Formula	Symmetry	Case	Theory	Remark	Result
reaction Ir(CH2CHCHCH2)(Cp)* + O* → Ir(cyclo[CCHCHCHCH])(CH2CHCHCH2)* + OH* on Ir(111) precovered with 7.4 O per nm²	-	A = 1.61 nm²	harmonic transition-state theory on RPBE//rev-vdW-DF2	may be too fast, as any rise to the separated fragments isn't counted	log10 of the forward rate constant in s⁻¹ (200 °C, per site at unit coverages) 7.0; log10 of the forward rate constant in s⁻¹ (300 °C, per site at unit coverages) 8.2; log10 of the forward rate constant in s⁻¹ (400 °C, per site at unit coverages) 9.0
ferroelectric LiTaO3	R3c	interstitial Co	r2SCAN with HSE06 band edges	a lower state may be missing; less sure for a partly filled d or f shell; the host's gap is unsure	transition level above valence band (+4/+3) 1.26 eV; transition level below conduction band (+4/+3) 4.18 eV; transition level above valence band (+3/+2) 2.91 eV; transition level below conduction band (+3/+2) 2.53 eV; transition level above valence band (+2/+1) 3.49 eV; transition level below conduction band (+2/+1) 1.95 eV
α-cristobalite SiO2(101) with 4.9 single silanols per nm²	-	reaction O-WF5* + H2Se → O-WF4(SeH)* + HF (co-reactant's ligand exchange; following O-H* + WF6 → O-WF5* + HF; the grafted W is bonded to one O of the surface), 1.63 nm² cell	r2SCAN+rVV10	-	W-Se distance at the transition state (a bond that the reaction forms) 2.68 Å; H-O distance at the transition state (a bond that the reaction forms) 1.08 Å; H-F distance at the transition state (a bond that the reaction forms) 1.26 Å; Se-H distance at the transition state (a bond that the reaction breaks) 1.96 Å; O-H distance at the transition state (a bond that the reaction breaks) 1.10 Å; W-F distance at the transition state (a bond that the reaction breaks) 2.16 Å
shorted capacitor of tetragonal (P4mm) PbTiO3 (001) on SrO-ended SrRuO3(001) and under Ag(001)	-	film of 17 cation planes, TiO2-terminated on both sides, cubic SrRuO3 perovskite and fcc silver adopting the film's in-plane lattice, abrupt single-domain model, polarized away from the top interface by spontaneous reversal from the opposite polarity	spin-polarized r2SCAN+rVV10 on geometries relaxed without spin	the same calculation in HSE06 missed its lab check; the top electrode is strained by up to 5.0%; sensitive to the k-mesh; carriers spilled into the film in r2SCAN+rVV10, so barriers and fields reflect a pinned band edge, not the interface	electron barrier (interface that the polarization points away from) 0.87 eV; electron barrier (interface that the polarization points toward) -0.32 eV; hole barrier (interface that the polarization points away from) 1.11 eV; hole barrier (interface that the polarization points toward) 2.29 eV
Ta2N	P-31m	Fe migration by the vacancy mechanism, on Ta's site, paired with a vacancy of Ta, rich limits set by the pure elements or spontaneous vacancies, ignoring other compounds	DFT-r2SCAN	this method missed its lab check; diffusion in real samples may be far faster	activation energy of diffusion with equilibrium vacancies (Ta-rich) 5.52 eV; activation energy of diffusion with equilibrium vacancies (N-rich) 3.97 eV
HfO2/SiO2 (IL)/Si(001)	-	O atom (bonded to 2 Si at 1.60 Å with an angle of 152°; 2.6 Å from the defect's centre; 2.9 Å into the amorphous SiO2 from the SiO2/HfO2 interface nearest the channel's upper face) at interstitial O (charge 0; 1.1 Å into the amorphous SiO2 from the Si/SiO2 interface at the channel's upper face) in a stack	DFT-HSE06	one small model of the interface; atoms move off their sites	intrinsic-atomic-orbital (IAO) charge of O (ground state) -0.92 e
amorphous phase of In-Ga-Zn-O with 5:1:6 cation stoichiometry	-	Zn atom (bonded to 5 O; 2.75 Å from the defect) at an O vacancy with one H 2.4 Å away (charge -1; as H on metal; the missing O was bonded to 1 In and 2 Zn; the metals nearest to the vacant site are Zn at 1.5 Å, Zn at 1.6 Å, In at 2.4 Å, Zn at 2.8 Å and Zn at 2.9 Å)	LAK on r2SCAN geometries	such values missed their lab check; a learned potential made the glass; it may ionize in a larger cell; metals trap two of the electrons, and in HSE06 such forms are almost never as stable as charge +1	quadrupole coupling C_Q of ⁶⁷Zn 21.7 MHz
Si(100)-(2×1), with one OH and one H on each dimer, and every OH on the same side of the row	-	reaction O-H* + O-SiH3* → (O)2SiH2* + H2 (later ligand exchange; following O-H* + SiH3(NiPr2) → O-SiH3* + HNiPr2; the grafted Si is bonded to one O of the surface), 1.18 nm² cell	HSE06-D3(BJ)//r2SCAN+rVV10	its k-points omit Γ, so the gap may be too wide	computed gap of the thin slab with its surface states (before the step) 1.99 eV; highest occupied level of the slab (before the step, relative to vacuum) -5.28 eV; lowest unoccupied level of the slab (before the step, relative to vacuum) -3.29 eV; computed gap of the thin slab with its surface states (at the transition state) 2.00 eV
4H-SiC	-	pair made of Mg incorporated on the Si sublattice and B incorporated on the Si sublattice, 4H polytype, charge -1, C1 symmetry, local vibrational mode: the 3rd highest of 3, mostly of atoms other than the defect's B, in a phonon gap	DFT-r2SCAN	its lab check passed, but had no case like this; the ground state's spin is unsure	isotope shift of the harmonic wavenumber (¹⁰B in place of ¹¹B at the defect's B) 2.3 cm-1; isotope shift of the harmonic wavenumber (¹³C in place of ¹²C at a C 1.67 Å from the defect's B) -8.3 cm-1
CuAu-I ordered In0.5Ga0.5As	P-4m2	Fe incorporated on the Ga sublattice, total magnetic moment 5 μB for q = 0 and 4 μB for q = -1	DD-r2SCAN	such barriers missed their lab check, and real ones can be far lower	classical capture barrier from the configuration-coordinate curves (electron capture at charge 0) 0.04 eV; Marcus capture barrier (electron capture at charge 0) 0.04 eV; classical capture barrier from the configuration-coordinate curves (hole capture at charge -1) 0.43 eV; Marcus capture barrier (hole capture at charge -1) 0.40 eV
reactant complex of the gas-phase abstraction Sc(Me-amd)Cp2 + CH3 → Sc(CH3NC(CH3)NCH2)Cp2 + CH4	-	doublet; Me-amd: N,N'-dimethylacetamidinate	ωB97X-D3(BJ)	-	entropy at 298 K and 1 bar relative to the separated reactants -115.1 J/(mol K); total Hirshfeld charge on the first reactant's atoms -0.02 e; net spin population on the first reactant's atoms 0.03
gaseous AsI	-	name: arsenic monoiodide	binary-encounter-Bethe (BEB) theory on G0W0 levels//ωB97X-D3(BJ)	not checked against measurements	electron energy at the peak of the ionization cross section 51 eV